First-principles data

r2SCAN+rVV10 predicts that SrSe$_3$ (Pca2$_1$, orthorhombic) has a r2SCAN Boltzmann-transport lattice thermal conductivity κ$_l$ along the best-conducting direction at 300 K of 0.62 W m⁻¹ K⁻¹.